DFT results

Compound; Symmetry; Case; Theory; Remark; Relative lowering of the 300 K lattice thermal conductivity [%]; Δ(1/κ) at 300 K [m K/kW]
3C-SiC; F-43m, #216; Fe replacing Si, charge -1, 5 unpaired electrons, no free-carrier scattering, 1e20 defects/cm³; r2SCAN + T-matrix and Boltzmann transport; "this method missed its lab check on dopants that give free carriers; the defect's scattering is probably a little low; leaves out scattering by the defect's spin or reorientation; may not be converged in the phonon mesh"; 48; 1.8